Calculations on CH2C(CH)CH2 adsorbed on Al/Ru-terminated RuAl(110) with rev-vdW-DF2 yield a minimum adsorbate–surface C–Ru distance of 2.03 Å, a minimum adsorbate–surface C–Al distance of 2.12 Å, a r_max(C–H), adsorbate-internal bonds of 1.11 Å and a d_max(C-C) within the adsorbate of 1.51 Å.